[PBEsol] Al1 Ga2 In2 N7 Sc2 (space group Cm, #8) (remark: doubtful: the cell and its end members may not have kept one structure): enthalpy of mixing ΔH_mix from the Cm end members Sc2In2Ga3N7 and Sc2In2Al3N7 = 2.261 meV/atom